Calculated properties

1. Sb2SSeTe, nanosheet, two monolayers in the same orientation, tellurium above selenium: PBEsol+D3(BJ) (remark: doubtful) CBM depth below vacuum 5.45 eV
2. InGaSe$_2$, 2D form, parallel-stacked bilayer, Se on top of Se: r2SCAN+D3(BJ) (remark: doubtful) CBM depth below vacuum 4.56 eV
3. InS, sheet, two layers, parallel, S over S: PBE+D3(BJ) CBM depth below vacuum 4.63 eV
4. PtSSe, 2D form, parallel-stacked bilayer, Se on top of Se: LDA (remark: doubtful) CBM depth below vacuum 5.58 eV
5. bismuth telluride (Bi$_2$Te$_3$), 2D form, bilayer, 0° twist, Te over deeper-lying Te: PBE+D3(BJ) CBM depth below vacuum 4.40 eV
6. lead(II) bromide (PbBr$_2$), 2D form, double layer, interlayer rotation 180°, Br at the Pb top site: HSE06@PBE CBM depth below vacuum 4.01 eV
7. platinum disulfide (PtS$_2$), 2D form, 2L, θ = 180°, S aligned over a deeper S atom: LDA (remark: doubtful) CBM depth below vacuum 4.98 eV
8. gallium(II) sulfide (GaS), 2D form, double layer, interlayer rotation 180°, S at the Ga top site: LDA+SOC CBM depth below vacuum 4.19 eV
9. ZrAsBr, 2D form, double layer, interlayer rotation 180°, As–As eclipsed across the interface: LDA (remark: doubtful) CBM depth below vacuum 3.92 eV
10. WO2, sheet, two layers, turned 180°, O over a hollow: rev-vdW-DF2 CBM depth below vacuum 5.28 eV
11. tungsten disulfide (WS$_2$), 2D form, 180°-twisted bilayer with S in the hollow position: r2SCAN+rVV10 CBM depth below vacuum 3.91 eV
12. indium monoselenide (InSe), 2D form: PBE+D3(BJ) CBM depth below vacuum 4.33 eV
13. MoSSe, 2D form, double layer, interlayer rotation 180°, Se at the S top site: PBE+D3(BJ) (remark: doubtful) CBM depth below vacuum 4.96 eV
14. NiClBr, 2D form, double layer, interlayer rotation 180°, Cl at the Br top site: MS2 (remark: doubtful) CBM depth below vacuum 4.33 eV
15. Bi$_2$SSe$_2$, 2D form, parallel-stacked bilayer, Se on top of Se: r2SCAN+rVV10 CBM depth below vacuum 4.99 eV
16. BiSbSe$_2$Te, 2D form, double layer, interlayer rotation 180°, Se at the Sb top site: HSEsol (remark: doubtful) CBM depth below vacuum 4.71 eV